First-principles data

At the optB86b-vdW level, a 180°-rotated stack of monolayer MgBr2 on monolayer HfSe2 with AbC CbA registry (site letters run upward, cations lowercase and anions uppercase, layers constrained to equal in-plane lattice constants) (remark: not checked against measurements) shows an out-of-plane potential difference (top minus bottom, in vacuum) of 110.1 mV.
At the r2SCAN level, Pt on N's site in Ta2N in P-31m (the lowest of the inequivalent sites) shows a QTAIM atomic charge q(Pt) of -2.02 e, a Pt site moment, m(Pt) of 0 μ_B, a defect relaxation volume of 22.0 Å^3, a closest Pt-Ta contact of 2.48 Å and a closest Pt-N contact of 3.16 Å.
At the HSE06 on r2SCAN+rVV10 geometries level, a bilayer of α-In2Se3-type Al2Te3 (fourfold side up) on α-In2Se3-type Al2Te3 (fourfold side down) in AbBcA BaCcB stacking (sites lettered from the bottom, anions in capitals) (remark: not checked against measurements) shows a valence band edge relative to the vacuum level above the top surface (at 0.30 of the distance from Γ to M) of -4.539 eV, a fraction of the VBM state localized on layer 1 from the bottom of 65 %, a fraction of the VBM state localized on layer 2 from the bottom of 35 %, a conduction band edge at a fraction 0.91 of the Γ→M path, referenced to the vacuum level above the slab of -3.187 eV, a layer 1 character of the conduction-band minimum (bottom layer = 1) of 32 % and a layer 2 character of the conduction-band minimum (bottom layer = 1) of 68 %.
At the r2SCAN+rVV10 level, the band of the skeletal bend at B bonded to two Cl and O (one mode per cell) at the reacting site after the step O-H* + BCl3 → O-BCl2* + HCl on α-cristobalite SiO2(101) slab bearing 4.9 single silanols (≡Si-OH) per square nanometer of surface (1.6 nm² supercell) (remark: not checked against measurements; the product may have lower forms; less sure, as it couples to atoms that were held) shows an out-of-plane IR intensity per cell of 0.5 km/mol.
At the PBEsol ΔSCF on r2SCAN+rVV10 geometries level, a Nb atom (bonded to 5 Cl, and to 3 Ir of the surface) of intact adsorbed NbCl5 on bare Ir(111) (coverage 0.98 per nm²) (remark: not checked against measurements; less sure for a transition metal in a compound) shows a shift in Nb 3d5/2 core ionisation energy (binding energy plus adsorbate-free surface work function) relative to niobium attached to 5 Cl in NbCl5 gas of -3.94 eV.
According to r2SCAN+rVV10, the ligand transfer F* + BBr3 → Br* + BFBr2, which hands Br to a top Hf atom (originally bonded to 6 F) on glassy HfF4 (surface unit cell of 1.39 nm²) (remark: one site of one small amorphous model) has a zero-point energy (ZPE) contribution to the barrier height, relative to the path's starting point of -0.01 eV, a ZPE correction to the transition-state energy (vs. separated reactants) of 0.00 eV, a ZPE correction to E_ads before reaction of 0.04 eV and a ΔZPE of reaction (separated reactants → separated products) of 0.02 eV.
At the r2SCAN level, a Zn atom (bonded to 4 O; 3.35 Å from the defect) at an O vacancy holding two H (charge 0; as two H on metals; the missing O was bonded to 2 In and 1 Zn; nearest metals Zn at 2.0 Å, In at 2.1 Å, Zn at 2.9 Å, In at 3.1 Å and Zn at 3.4 Å) in a-InGaZnO (In:Ga:Zn = 2:1:2) (remark: such values missed their lab check; a learned potential made the glass; includes a lasting rearrangement of the glass; the sign means little, as η is near 1) shows a ⁶⁷Zn NQCC (C_Q) of -15.0 MHz and a quadrupolar asymmetry parameter η_Q of 0.93.
At the HSE06 on r2SCAN geometries level, a Zn atom (bonded to 4 O; 3.93 Å from the defect) at interstitial H (charge -1; as a hydroxyl; nearest metals Ga at 2.5 Å, In at 2.7 Å, In at 3.0 Å, Ga at 3.1 Å and Zn at 3.1 Å) in a-InGaZnO (In:Ga:Zn = 1:2:1) (remark: such values missed their lab check; a learned potential made the glass; it may ionize in a larger cell; metals trap two of the electrons, and in HSE06 such forms are almost never as stable as charge +1; the sign means little, as η is near 1) shows a ⁶⁷Zn NQCC (C_Q) of -20.4 MHz.
According to DD-RSH-CAM, lithium replacing molybdenum in rhombohedral moly disulfide has a zero-phonon line for hole capture in charge state -2 of 0.75 eV, a relaxation energy for hole capture in charge state -2 of 0.03 eV, an emission peak energy for radiative hole capture in charge state -2 of 0.72 eV and a 300 K emission peak width (FWHM) for capture of a VBM hole by the -2 charge state of 0.09 eV.
At the ωB97X-D3(BJ) level, gaseous ScH(NMe2)2⁺ (doublet, cation of: bis(dimethylamido)hydridoscandium) shows a ZPE correction of 4.557 eV.
According to ωB97X-D3(BJ), gaseous RhH(acac)F(CO) (acac: acetylacetonate) (remark: a species has a lower, rearranged form) has a net dipole moment of 5.60 D.
According to rev-vdW-DF2, the reaction CH3OH* → CH3O* + H* on Mo(321) precovered with 9.0 CO per nm² (1.11 nm² cell) (remark: the layer has a lower arrangement that the search missed; the layer rearranges into a higher form than its reference, and a lower one may exist; the search may have missed a lower arrangement of the layer) has a d(O–H) at the transition state for the bond being cleaved of 1.25 Å, an imaginary frequency of the transition state (magnitude, rigid slab) of 1326 cm^-1, a net atomic Bader charges summed over the adsorbate in the transition state of -0.28 e and a ΔZPE‡ (forward) of -0.19 eV.